DFT results

At the rVV10 level, ZrNiBi in Cmcm, no. 63 shows a formation energy of -0.38 eV atom⁻¹.

At the PET-OMAD-S (machine-learned potential) level, TaRu5Si4 in P4/mmm, no. 123 shows a formation energy of -0.67 eV atom⁻¹.

At the GGA-PBEsol level, ZnMoN2 in P63/mmc, no. 194 shows a formation energy of -0.41 eV atom⁻¹.

According to r²SCAN, Al2SiO5 in Cmcm, no. 63 has a formation energy of -3.10 eV atom⁻¹. In the lab, Al2SiO5 (sillimanite, Pnma) shows a formation enthalpy of -2587.8 kJ/mol (298 K).

At the SG4 level, Y6C3BrCl5 in Cm (remark: doubtful: it includes the strain energy of another functional's geometry) shows a formation energy of -1.51 eV atom⁻¹.

At the GGA-PBEsol level, Ag2PO4 in Fddd, no. 70 shows a formation energy of -1.21 eV atom⁻¹.

At the LDA level, In3Ga5Al2As2Sb8 in Pm, no. 6 (remark: doubtful: it includes the strain energy of another functional's geometry) shows a formation energy of -0.10 eV atom⁻¹.

At the r²SCAN level, TaTi4Tl3 in Cmmm, no. 65 (remark: doubtful: it includes the strain energy of another functional's geometry) shows a formation energy of 0.04 eV atom⁻¹.